Crystal, Space group, Theory, Net moment [μB per atom]
bayerite Al(OH)3, P21/c, r2SCAN+D4, 0.0